First-principles data

At the RPBE level, Al diffusion along the Σ17 (410)[001] symmetric tilt grain boundary in fcc Cu (remark: the same calculation in r2SCAN missed its lab check) shows a diffusion barrier of the Al_CuV_Cu pair along [001] of 0.56 eV and an Al interstitial/interstitialcy migration energy, [001] direction of 0.28 eV.